First-principles data

PdPt4 in C2/m / r²SCAN / shortest center-to-vertex distance in the Pd coordination polyhedron 2.771 Å / longest Pd bond length in the first coordination shell 2.796 Å
La4PdO7 in C2/m / HSE / shortest center-to-vertex distance in the Pd coordination polyhedron 2.021 Å / longest Pd bond length in the first coordination shell 2.023 Å